{"formula": "Mn_3 on F-terminated TiN(111), F filling every site of the next N layer", "case": "lowest-energy 2D structure, lying flat", "xc": "r2SCAN+rVV10", "remark": "its magnetic state differs between methods; an idealized termination", "minimum Mn-Mn interatomic distance in the cluster [angstrom]": 2.72, "shortest bond length to surface F [angstrom]": 2.23, "Bader charge transfer from the cluster to the support (positive when the cluster loses electrons) [e]": 0.88, "net Hirshfeld spin moment of the cluster [μB]": 15.5, "E_adh, frozen free-cluster reference (positive = bound) [eV]": 0.99}
{"formula": "amorphous multicomponent oxide with In, Ga and Zn cations in a mole ratio of 3:1:1", "case": "In atom (bonded to 6 O at 2.11 to 2.41 Å), quenched, defect-free, sample ID 6", "xc": "r²SCAN", "remark": "such values missed their lab check, which had only other elements; a learned potential made the glass", "¹¹⁵In nuclear quadrupole coupling constant (C_Q) [MHz]": -95, "EFG asymmetry parameter η": 0.76}